DFT results

Compound & Space group & Case & Functional & Remark & Result \\
\hline
SrTaNO2 & I4cm & - & MACE-MPA-0+D3(BJ) (machine-learned potential) & - & formation energy -2.58 eV/atom \\
Pd$_2$CuIn & P4/mmm & neutral missing copper atom, vs. pure elements, 32 atoms/cell & PET-OMAD-S (machine-learned potential) & - & formation energy 0.92 eV \\
RbLi2F3 & Immm & - & HSE & - & unit cell dimension a 3.873 angstrom; unit-cell edge length b 3.880 angstrom; unit-cell parameter c 9.901 angstrom; calculated density 3.490 g/cm^3; average distance from each atom to its closest neighbor 2.079 angstrom; minimum distance between any two atoms 1.898 angstrom \\
RhCu$_2$Al$_4$ & Cmmm & neutral aluminum on the rhodium site, 42 atoms per supercell & HSE & - & average DOS within approximately ±0.4 eV of the Fermi level 0.160 states/eV per atom \\
CuCo$_2$Te$_4$ & I4$_1$/amd & tellurium-site phosphorus, 1 out of 16 & GGA-PBEsol & - & substitution energy 0.25 eV \\
RhCu$_5$ & C2/m & (010)-oriented surface, 5.4 Å slab & HSE & - & work function 4.49 eV \\
CaIn$_2$Ge$_2$ & P$\bar{3}$m1 & calcium-site sodium, 1 out of 6 & GGA-PBEsol & - & average DOS within approximately ±0.4 eV of the Fermi level 0.172 states/eV per atom \\
Ti$_2$Rh$_4$Ni$_2$B & I4/mmm & (101)-oriented surface, 17.7 Å slab & r²SCAN & - & average distance from each atom to its closest neighbor 2.123 angstrom; slab thickness between the outermost nuclei 15.55 angstrom; minimum distance between any two atoms 1.906 angstrom \\
copper indium telluride & Pmn2$_1$ & (100)-oriented surface, 6.6 Å slab & HSE & - & valence band maximum below the vacuum level 5.25 eV \\
Ta$_3$Nb$_4$Rh & P4/mmm & (110)-oriented surface, 9.2 Å slab & HSE & - & calculated bandgap energy 0.00 eV \\
Ta$_2$Ti$_3$Nb$_4$ & Fmmm & - & PET-MAD-S 1.6 (machine-learned potential) & doubtful: the cell and its end members may not have kept one structure & ΔH$_{mix}$ relative to Ta$_5$Nb$_4$ (Fmmm) and Ti$_5$Nb$_4$ (Fmmm) 4.448 meV atom⁻¹ \\
CaHf$_4$S$_8$ & R$\bar{3}$m & hafnium-site chromium (site 1 of 2), 1 out of 8 & MACE-MPA-0 (machine-learned potential) & - & substitution energy 2.30 eV \\
FeCoPd2 & I4/mmm & - & DFT-LDA & - & average DOS within approximately ±0.2 eV of the Fermi level 0.891 states/eV per atom; average electron speed at the Fermi level 2.987 10⁵ m/s; spin polarization P close to the Fermi level -67.51 %; maximum local spin moment 2.911 Bohr magnetons \\
Sc$_3$SnN$_2$ & P6$_3$/mmc & nitrogen-site carbon, 1 out of 12 & DFT-LDA & - & average DOS within approximately ±0.4 eV of the Fermi level 0.265 states/eV per atom \\
Cd$_4$AsSe$_2$I & I$\bar{4}$2m & neutral iodine on the arsenic site, vs. pure elements, 32 atoms/cell & r2SCAN+D3(BJ)-ATM & doubtful: it includes the strain energy of another functional's geometry & formation energy 1.40 eV \\
monoclinic gallium(III) selenide & - & gallium-site niobium (site 2 of 2), 1 out of 12 & GGA-PBEsol & - & total spin magnetic moment of the cell 2 Bohr magnetons; maximum local spin moment 1.044 Bohr magnetons \\
Sr2PdNi3As4 & P-4m2 & - & mTASK & - & average DOS within approximately ±0.4 eV of the Fermi level 0.541 states/eV per atom \\
La$_2$YNi & Pnma & neutral lanthanum interstitial, 32 atoms per supercell & GAM & - & calculated HOMO-LUMO gap 0.000 eV \\
Pt$_9$Pd$_2$Au & P4/mmm & platinum-site zinc (site 3 of 4), 1 out of 36 & r2SCAN+rVV10 & - & average DOS within approximately ±0.4 eV of the Fermi level 1.301 states/eV per atom \\
Ta$_2$WMoS$_8$ & Imm2 & sulfur-site oxygen (site 3 of 4), 1 out of 16 & HSE06+D3(BJ) & - & average DOS within approximately ±0.4 eV of the Fermi level 0.173 states/eV per atom \\
HfZrTaSe$_6$ & P3m1 & selenium-site chlorine (site 2 of 6), 1 out of 24 & PET-OMat-S (machine-learned potential) & doubtful: it includes the strain energy of another functional's geometry & substitution energy -0.64 eV \\
PdAu & C2/m & neutral interstitial oxygen atom, 36 atoms per supercell & mBEEF & - & average DOS within approximately ±0.4 eV of the Fermi level 0.770 states/eV per atom \\
Rh2B & Pnnm & (001) surface, 7.9 Å film & GGA-PBEsol & - & average DOS within approximately ±0.2 eV of the Fermi level 1.056 states/eV per atom \\
LuRh$_2$ Laves phase & - & rhodium-site platinum, 1 out of 16 & GGA-PBEsol & - & average DOS within approximately ±0.4 eV of the Fermi level 0.718 states/eV per atom \\